{"compound": "interstitial Cl in the subsurface of Si-terminated NbSi2(10-12)", "system": "areal chlorine concentration 1.0 nm⁻², lowest-energy configuration with the atom in the first 2.15 Å below the surface", "method": "rev-vdW-DF2", "remark": "this method missed its lab check on pure metals; a host atom moved far off its site; metastable, as a structure with a displaced host atom lies over 1 eV lower; reference state: a host atom moved far off its site", "relative energy vs. surface Cl [eV]": 6.52}